SevenNet-0 (machine-learned potential) run on SnSi4C5 (P3m1), neutral Si vacancy (V_Si) (site 4 of 4), 30-atom cell, from the pure elements finished: E_form = 7.9 eV
DFT-r2SCAN run on TiSnGe4Si2O16 (Pmm2) finished: conduction-band effective mass = 1.36 mₑ
SevenNet-0 (machine-learned potential) run on Li4Ag4S3O (Imm2) finished: polycrystalline shear modulus in the Voigt-Reuss-Hill approximation = 8.32 GPa, Hill Young's modulus E_H = 23.16 GPa, maximum zone-centre vibrational frequency of the computational cell = 483.2 cm⁻¹, Poisson's ratio (Voigt–Reuss–Hill average) = 0.392, polycrystalline longitudinal sound velocity = 3.498 km s⁻¹, speed of sound (shear waves, polycrystal) = 1.474 km s⁻¹
DFT-PBE run on cubic disodium sulfide, (110)-oriented surface, 9.3 Å film finished: ionization energy = 4.6 eV
RPBE run on lithium hexafluorostannate (Li2SnF6) (P-31m), (10-10)-oriented surface, 8.7 Å film finished: surface energy σ = 0.3 J/m²
DFT-PBE run on rhombohedral Bi (R-3m), (11-20) surface, 9.2 Å film (remark: doubtful) finished: D(E) averaged from about 0.2 eV below to about 0.2 eV above E_F = 0.223 states/eV per atom
DFT-PBE run on Sb4S3Te3, neutral Sb-on-S antisite (Sb_S) (6-fold site) in a sheet, 20-atom cell finished: thickness excluding van der Waals radii = 7.606 Å, mean outward NN displacement Δr around the defect = 0.082 Å, maximum change in position of a host atom = 0.209 Å
DFT-r2SCAN run on wulfenite (PbMoO4) (I41/a), (001) surface, 9.0 Å film finished: surface energy σ = 0.4 J/m²